Relaxed structures from a DFT study of interstitial H at the Si core of the 90° Shockley partial in SiC (F-43m)

They can include metastable forms and reference structures, such as a clean host or a free molecule. Learned potentials proposed many of the starting structures, and made any amorphous part.

The defect in the dipole's cell (C288HSi288, charge +1), relaxed in r2SCAN:
577
Lattice="15.0888 -15.1411 0.0158 16.9147 15.1411 -0.0209 0 0 12.3218" pbc="T T T"
Si 17.454 -12.286 0.011
C 12.053 -10.413 0.01
Si 13.836 -9.779 0.009
C 8.441 -7.878 0.017
Si 15.61 -7.256 0.005
C 15.648 -5.364 0.004
C 20.927 -5.384 0.006
Si 22.699 -4.788 0.022
Si 6.591 -4.696 0.012
Si 17.437 -4.736 0.002
C 22.752 -2.902 0.024
C 27.837 -2.917 0.007
C 6.513 -2.802 0.018
C 2.603 -0.31 0.03
C 14.312 -0.311 -0.002
Si 0.799 0.322 0.003
Si 6.044 0.36 0.019
C 16.286 2.213 -0.004
C 27.266 2.16 0.005
Si 18.088 2.844 -0.007
Si 29.041 2.83 -0.007
Si 12.835 2.906 -0.003
C 18.155 4.734 0
C 23.549 4.684 0.028
C 12.869 4.767 0.005
Si 25.351 5.331 0.005
Si 14.631 5.38 0.002
Si 19.951 5.354 0.005
C 9.338 7.241 -0.003
C 14.632 7.255 0.005
C 19.963 7.253 0.003
Si 11.101 7.853 0.019
Si 16.395 7.887 -0.001
Si 21.751 7.885 0.007
C 11.076 9.714 0.047
C 16.351 9.773 -0.005
C 21.722 9.79 -0.002
Si 12.821 10.355 0.005
Si 18.111 10.406 -0.01
Si 14.46 12.908 -0.019
Si 10.938 0.51 0.125
Si 23.546 2.756 0.065
Si 24.521 -2.324 0.17
C 25.055 -0.5 0.606
Si 8.842 0.522 1.139
C 26.587 -0.493 1.316
C 9.462 -2.738 1.414
C 13.049 -12.934 1.547
C 14.737 -10.406 1.548
C 20.031 -10.374 1.532
Si 16.505 -9.773 1.547
C 11.131 -7.884 1.546
C 16.491 -7.886 1.545
C 21.775 -7.886 1.538
Si 12.932 -7.256 1.547
Si 18.263 -7.253 1.544
Si 23.544 -7.294 1.55
C 18.294 -5.371 1.543
C 12.971 -5.349 1.546
Si 20.069 -4.755 1.545
Si 9.372 -4.677 1.512
Si 14.781 -4.73 1.545
C 20.153 -2.871 1.539
C 3.755 -2.827 1.539
C 14.894 -2.835 1.545
Si 5.5 -2.158 1.53
Si 16.713 -2.203 1.538
Si 11.441 -2.131 1.502
C 22.174 -0.382 1.489
C 16.948 -0.317 1.525
Si 18.773 0.311 1.497
Si 30.166 0.312 1.511
C 3.258 2.226 1.534
C 13.661 2.228 1.54
C 18.967 2.199 1.528
C 8.46 2.318 1.465
Si 20.8 2.804 1.533
Si 4.981 2.898 1.518
Si 15.438 2.855 1.539
Si 10.211 2.958 1.521
C 15.498 4.739 1.542
C 20.847 4.709 1.543
C 26.244 4.669 1.539
C 10.222 4.8 1.538
Si 6.696 5.399 1.508
Si 11.992 5.386 1.544
Si 17.276 5.367 1.54
C 17.283 7.257 1.541
Si 13.744 7.874 1.547
Si 19.06 7.884 1.54
C 13.706 9.749 1.548
C 19.02 9.779 1.535
Si 15.452 10.394 1.536
Si 20.791 10.416 1.531
C 15.356 12.28 1.523
Si 17.089 12.929 1.521
C 16.878 14.821 1.518
Si 14.81 -12.295 1.55
Si 11.131 -9.805 1.551
Si 7.542 -7.235 1.559
C 23.54 -5.448 1.559
C 7.544 -5.289 1.552
Si 25.288 -4.839 1.625
Si 21.927 -2.273 1.554
Si 26.96 -2.329 1.555
C 5.32 -0.27 1.609
C 11.788 -0.28 1.583
Si 3.463 0.342 1.563
Si 13.535 0.343 1.554
Si 26.268 2.727 1.552
Si 22.654 5.327 1.567
C 11.986 7.245 1.556
C 22.663 7.253 1.55
C 25.26 -2.996 1.714
C 24.385 2.109 1.656
Si 23.921 0.232 1.87
C 9.166 -0.211 2.891
Si 9.129 -1.996 3.01
C 29.272 -0.335 3.011
Si 21.346 0.268 3.019
Si 27.397 0.265 2.964
Si 7.581 2.945 3.013
C 7.58 4.796 3.042
C 15.711 -12.927 3.089
Si 17.46 -12.287 3.093
C 12.05 -10.42 3.089
C 17.394 -10.404 3.087
Si 13.834 -9.783 3.087
Si 19.149 -9.764 3.081
C 8.442 -7.881 3.096
C 13.824 -7.886 3.086
C 19.132 -7.892 3.082
Si 15.61 -7.258 3.085
Si 20.895 -7.276 3.08
Si 10.239 -7.237 3.084
C 15.649 -5.366 3.084
C 20.903 -5.419 3.085
C 10.264 -5.3 3.07
Si 22.669 -4.847 3.092
Si 6.597 -4.696 3.096
Si 12.094 -4.708 3.086
Si 17.437 -4.736 3.083
C 22.676 -3.021 3.089
C 27.84 -2.904 3.102
C 6.322 -2.791 3.106
C 12.195 -2.798 3.096
C 17.543 -2.848 3.08
Si 2.825 -2.202 3.09
H 7.286 -2.227 3.126
Si 14.062 -2.183 3.091
Si 19.334 -2.224 3.077
C 2.611 -0.31 3.089
C 14.317 -0.302 3.11
C 19.553 -0.336 3.056
Si 0.81 0.323 3.071
Si 16.125 0.328 3.085
Si 10.941 0.403 3.094
C 16.294 2.213 3.078
C 21.662 2.157 3.096
C 27.242 2.165 3.065
C 5.828 2.335 3.068
C 11.039 2.265 3.061
Si 18.094 2.84 3.073
Si 29.03 2.819 3.061
Si 12.813 2.873 3.076
C 12.852 4.744 3.083
C 18.158 4.732 3.078
C 23.546 4.683 3.129
Si 25.352 5.326 3.087
Si 9.342 5.401 3.073
Si 14.623 5.368 3.082
Si 19.953 5.351 3.083
C 14.625 7.246 3.085
C 9.336 7.251 3.082
C 19.964 7.253 3.08
Si 11.104 7.848 3.102
Si 16.39 7.881 3.081
Si 21.752 7.886 3.086
C 11.086 9.699 3.129
C 16.347 9.768 3.077
C 21.723 9.8 3.077
Si 12.82 10.358 3.095
Si 18.106 10.401 3.074
C 17.997 12.291 3.065
Si 14.454 12.917 3.056
Si 6.01 0.484 3.21
Si 23.535 2.757 3.186
Si 24.356 -2.349 3.267
C 23.845 -0.514 3.731
Si 8.116 0.511 4.259
C 22.308 -0.503 4.405
C 26.731 -0.38 4.548
C 8.445 2.315 4.547
C 13.035 -12.937 4.623
Si 14.804 -12.301 4.628
C 14.733 -10.409 4.629
C 20.03 -10.37 4.629
Si 11.149 -9.782 4.63
Si 16.503 -9.776 4.627
C 11.141 -7.871 4.623
C 16.489 -7.889 4.626
C 21.777 -7.884 4.62
Si 12.938 -7.25 4.625
Si 18.26 -7.257 4.622
Si 23.545 -7.284 4.638
Si 7.541 -7.237 4.638
C 18.289 -5.378 4.624
C 23.542 -5.431 4.645
C 7.545 -5.293 4.63
C 12.976 -5.349 4.622
Si 20.063 -4.769 4.623
Si 9.37 -4.677 4.618
Si 14.784 -4.73 4.625
C 20.139 -2.895 4.621
C 3.732 -2.846 4.645
C 14.9 -2.839 4.627
C 9.456 -2.729 4.64
Si 21.909 -2.33 4.612
Si 26.954 -2.272 4.632
Si 16.715 -2.203 4.622
C 16.951 -0.318 4.622
Si 3.405 0.336 4.647
Si 18.753 0.315 4.603
Si 30.145 0.31 4.571
C 3.252 2.227 4.622
C 13.649 2.228 4.622
C 18.955 2.205 4.617
Si 20.78 2.818 4.622
Si 26.338 2.807 4.638
Si 4.978 2.904 4.619
Si 10.201 2.91 4.602
Si 15.435 2.851 4.618
C 15.495 4.736 4.622
C 20.84 4.719 4.628
C 26.279 4.714 4.622
C 10.216 4.769 4.609
Si 22.647 5.338 4.65
Si 6.698 5.397 4.593
Si 11.985 5.374 4.627
Si 17.275 5.364 4.62
C 11.983 7.236 4.638
C 17.282 7.252 4.621
C 22.661 7.259 4.63
Si 13.743 7.868 4.627
Si 19.059 7.879 4.621
C 13.708 9.741 4.628
C 19.015 9.771 4.616
Si 15.451 10.395 4.617
Si 20.784 10.407 4.62
C 15.355 12.285 4.604
Si 17.09 12.931 4.605
C 16.88 14.824 4.585
Si 25.297 -4.827 4.684
C 25.274 -2.975 4.74
Si 5.457 -2.161 4.675
Si 11.385 -2.135 4.676
C 5.154 -0.289 4.684
C 11.611 -0.255 4.697
Si 13.471 0.352 4.652
C 24.557 2.143 4.741
Si 24.987 0.259 4.954
C 7.827 -0.282 5.96
Si 21.519 0.259 6.049
C 10.272 -5.323 6.149
Si 8.307 -2.124 6.095
C 19.641 -0.339 6.103
C 29.355 -0.339 6.127
Si 27.563 0.264 6.082
C 21.694 2.158 6.138
C 5.876 2.251 6.143
Si 7.589 2.933 6.102
C 7.579 4.786 6.127
Si 9.343 5.388 6.148
Si 14.46 12.908 6.145
C 15.706 -12.926 6.171
Si 17.455 -12.286 6.173
C 12.053 -10.413 6.171
C 17.394 -10.4 6.168
Si 13.836 -9.779 6.171
Si 19.147 -9.746 6.162
C 8.442 -7.878 6.178
C 13.824 -7.882 6.167
C 19.137 -7.874 6.163
Si 15.61 -7.256 6.167
Si 20.906 -7.257 6.161
Si 10.241 -7.242 6.165
C 15.648 -5.364 6.167
C 20.927 -5.385 6.166
Si 22.699 -4.788 6.183
Si 6.59 -4.695 6.173
Si 12.098 -4.719 6.165
Si 17.437 -4.736 6.164
C 22.752 -2.902 6.185
C 27.837 -2.917 6.169
C 6.511 -2.801 6.156
C 12.223 -2.824 6.178
C 17.546 -2.846 6.163
Si 2.832 -2.199 6.188
Si 14.062 -2.193 6.171
Si 19.345 -2.222 6.154
C 2.605 -0.31 6.195
C 14.311 -0.311 6.168
Si 0.8 0.322 6.166
Si 16.11 0.326 6.155
Si 6.044 0.361 6.18
C 16.286 2.213 6.16
C 27.266 2.16 6.167
C 11.078 2.349 6.154
Si 18.087 2.844 6.156
Si 23.546 2.756 6.227
Si 29.041 2.83 6.155
Si 12.832 2.903 6.162
C 18.155 4.734 6.162
C 23.55 4.684 6.19
C 12.868 4.766 6.166
Si 25.351 5.331 6.166
Si 14.63 5.379 6.164
Si 19.951 5.354 6.166
C 9.337 7.24 6.158
C 14.631 7.255 6.167
C 19.963 7.253 6.163
Si 11.101 7.852 6.181
Si 16.394 7.886 6.162
Si 21.75 7.885 6.168
C 11.076 9.714 6.208
C 16.351 9.772 6.159
C 21.722 9.79 6.157
Si 12.82 10.355 6.167
Si 18.11 10.406 6.157
C 18.001 12.295 6.155
Si 24.521 -2.324 6.331
Si 10.927 0.508 6.302
C 25.055 -0.5 6.766
Si 8.82 0.507 7.327
C 26.587 -0.492 7.478
C 9.404 -2.73 7.601
C 8.452 2.317 7.625
C 13.05 -12.934 7.708
Si 14.811 -12.295 7.712
C 14.737 -10.406 7.709
C 20.031 -10.371 7.691
Si 11.13 -9.803 7.713
Si 16.506 -9.773 7.708
C 11.13 -7.883 7.708
C 16.492 -7.886 7.706
C 21.775 -7.886 7.698
Si 12.931 -7.255 7.709
Si 18.263 -7.254 7.704
Si 23.544 -7.294 7.711
Si 7.541 -7.23 7.72
C 12.969 -5.352 7.709
C 18.294 -5.372 7.704
C 23.54 -5.447 7.72
C 7.545 -5.293 7.707
Si 20.069 -4.756 7.706
Si 9.362 -4.66 7.668
Si 14.778 -4.731 7.708
C 20.154 -2.872 7.7
C 3.813 -2.813 7.717
C 14.892 -2.838 7.713
Si 21.927 -2.273 7.715
Si 26.959 -2.329 7.716
Si 16.71 -2.204 7.702
Si 5.599 -2.143 7.734
Si 11.344 -2.145 7.691
C 22.175 -0.382 7.65
C 11.765 -0.296 7.75
C 16.947 -0.318 7.688
Si 3.472 0.343 7.726
Si 13.512 0.332 7.721
Si 18.772 0.311 7.66
Si 30.166 0.313 7.673
C 3.26 2.227 7.694
C 13.653 2.221 7.702
C 18.967 2.2 7.69
Si 26.268 2.728 7.713
Si 20.8 2.805 7.695
Si 4.981 2.902 7.678
Si 15.432 2.852 7.702
Si 10.204 2.95 7.686
C 15.496 4.737 7.703
C 20.848 4.71 7.704
C 26.243 4.669 7.7
C 10.22 4.795 7.699
Si 22.654 5.329 7.729
Si 6.696 5.4 7.668
Si 11.989 5.383 7.706
Si 17.276 5.369 7.702
C 11.985 7.243 7.718
C 17.287 7.259 7.702
C 22.665 7.255 7.71
Si 13.743 7.873 7.708
Si 19.066 7.89 7.702
C 13.706 9.749 7.71
C 19.033 9.787 7.697
Si 15.452 10.395 7.699
Si 20.811 10.43 7.698
C 15.356 12.28 7.688
Si 17.09 12.93 7.69
C 16.879 14.822 7.681
Si 25.288 -4.838 7.786
C 5.334 -0.258 7.775
C 24.385 2.109 7.818
C 25.259 -2.996 7.875
Si 23.922 0.232 8.031
C 9.097 -0.278 9.054
Si 27.397 0.266 9.124
C 12.049 -10.42 9.249
C 17.395 -10.404 9.248
Si 13.834 -9.783 9.248
Si 19.149 -9.763 9.242
C 13.824 -7.887 9.247
C 19.132 -7.892 9.243
Si 15.61 -7.259 9.246
Si 20.895 -7.276 9.241
Si 10.235 -7.23 9.244
C 15.649 -5.368 9.245
C 20.904 -5.42 9.246
C 10.255 -5.298 9.231
Si 12.082 -4.704 9.247
Si 17.437 -4.738 9.244
C 17.545 -2.85 9.241
Si 19.334 -2.225 9.238
Si 8.597 -2.102 9.18
C 2.618 -0.308 9.249
C 19.554 -0.336 9.217
C 29.271 -0.335 9.172
Si 0.815 0.323 9.232
Si 16.117 0.325 9.246
Si 21.346 0.268 9.18
C 11.019 2.238 9.22
C 16.291 2.212 9.238
C 27.242 2.165 9.226
C 5.824 2.349 9.23
Si 18.093 2.842 9.234
Si 29.03 2.82 9.222
Si 7.579 2.947 9.175
Si 12.795 2.858 9.236
C 12.847 4.735 9.244
C 18.161 4.736 9.239
C 7.58 4.799 9.203
Si 25.351 5.329 9.248
Si 9.342 5.4 9.234
Si 14.619 5.364 9.243
Si 19.957 5.358 9.243
C 14.626 7.244 9.246
C 9.336 7.251 9.243
C 19.974 7.265 9.241
Si 16.392 7.882 9.242
Si 21.767 7.905 9.246
C 16.352 9.77 9.238
C 21.757 9.831 9.237
Si 18.115 10.406 9.235
C 18.015 12.296 9.226
Si 14.452 12.917 9.217
C 15.713 -12.926 9.25
Si 17.462 -12.287 9.254
C 8.44 -7.88 9.257
Si 22.669 -4.847 9.253
Si 6.646 -4.638 9.255
C 22.676 -3.021 9.25
C 27.839 -2.903 9.264
C 12.168 -2.804 9.256
C 6.641 -2.669 9.254
Si 2.855 -2.198 9.251
Si 14.035 -2.189 9.251
C 14.306 -0.307 9.271
Si 10.871 0.351 9.251
C 21.662 2.157 9.257
Si 23.535 2.758 9.347
C 23.546 4.684 9.29
Si 11.104 7.847 9.263
C 11.085 9.699 9.29
Si 12.819 10.358 9.255
Si 24.356 -2.348 9.428
Si 6.011 0.5 9.378
C 23.845 -0.514 9.892
Si 8.107 0.512 10.408
C 22.308 -0.503 10.566
C 26.731 -0.379 10.709
Si 30.145 0.31 10.731
C 8.442 2.318 10.711
C 16.88 14.824 10.744
C 13.035 -12.937 10.783
Si 14.805 -12.301 10.789
C 14.733 -10.41 10.79
C 20.03 -10.367 10.792
Si 11.149 -9.781 10.79
Si 16.503 -9.776 10.788
C 11.139 -7.87 10.783
C 16.489 -7.889 10.787
C 21.777 -7.883 10.782
Si 12.937 -7.25 10.785
Si 18.26 -7.258 10.784
Si 23.545 -7.284 10.798
Si 7.54 -7.232 10.798
C 12.974 -5.352 10.781
C 18.289 -5.379 10.785
C 23.542 -5.43 10.806
C 7.545 -5.297 10.796
Si 20.063 -4.769 10.784
Si 25.297 -4.827 10.844
Si 9.36 -4.663 10.783
Si 14.782 -4.732 10.783
C 20.14 -2.895 10.782
C 3.796 -2.832 10.786
C 14.899 -2.842 10.779
C 9.398 -2.732 10.784
Si 21.909 -2.33 10.773
Si 26.953 -2.272 10.793
Si 16.713 -2.204 10.779
Si 5.563 -2.144 10.787
Si 11.301 -2.149 10.806
C 5.16 -0.283 10.844
C 16.95 -0.319 10.78
Si 3.412 0.335 10.808
Si 13.452 0.344 10.805
Si 18.752 0.315 10.763
C 3.253 2.227 10.784
C 13.643 2.223 10.78
C 18.955 2.205 10.777
Si 15.431 2.849 10.777
Si 20.78 2.819 10.782
Si 26.338 2.808 10.798
Si 4.978 2.907 10.782
Si 10.197 2.905 10.757
C 15.494 4.735 10.782
C 20.841 4.721 10.788
C 26.278 4.714 10.783
C 10.216 4.767 10.769
Si 22.647 5.341 10.81
Si 6.698 5.399 10.754
Si 11.984 5.372 10.786
Si 17.276 5.365 10.78
C 11.984 7.236 10.799
C 17.286 7.256 10.781
C 22.662 7.261 10.792
Si 13.743 7.868 10.787
Si 19.065 7.886 10.781
C 13.709 9.741 10.788
C 19.029 9.78 10.775
Si 15.452 10.396 10.776
Si 20.805 10.421 10.774
C 15.356 12.286 10.761
Si 17.092 12.931 10.759
C 25.274 -2.975 10.901
C 11.587 -0.268 10.852
C 24.558 2.143 10.902
Si 24.987 0.259 11.115
C 7.827 -0.281 12.129
Si 8.307 -2.123 12.248
Si 21.519 0.259 12.209
Si 27.563 0.264 12.243
C 15.705 -12.927 12.332
C 17.394 -10.4 12.33
Si 19.147 -9.746 12.324
C 13.824 -7.882 12.328
C 19.137 -7.874 12.325
Si 20.906 -7.257 12.323
Si 10.241 -7.243 12.324
C 10.272 -5.325 12.312
Si 12.098 -4.72 12.32
C 12.225 -2.825 12.303
C 17.546 -2.846 12.321
Si 2.835 -2.199 12.321
Si 14.065 -2.193 12.315
Si 19.345 -2.222 12.313
C 19.641 -0.339 12.263
C 29.355 -0.339 12.287
Si 16.111 0.326 12.31
C 21.694 2.158 12.298
C 5.876 2.252 12.308
C 11.081 2.352 12.312
Si 7.589 2.935 12.262
C 7.579 4.787 12.289
Si 9.344 5.389 12.307
C 18.003 12.295 12.3
